{"compound": "an O vacancy with 2 Al in place of 2 Hf beside it near the interface of amorphous HfO2 on amorphous In2O3", "system": "1.0 Å into the amorphous HfO2 from interface 1", "method": "HSE06", "remark": "one site in one model", "net spin moment (charge state +2) [μB]": 0.00}